Calculated properties

When the reaction Ru(acac)2(CO)2* → Ru(acac)2(CO)* + CO* on Ru(0001) precovered with 5.0 O per nm² (1.59 nm² cell, acac: acetylacetonate) is calculated with optB88-vdW//rev-vdW-DF2 (remark: the same calculation in rev-vdW-DF2 missed its lab check on clean surfaces' barriers; any barrier to entering the layer is left out), the energy of the transition state relative to the gas-phase reactant is -2.26 eV.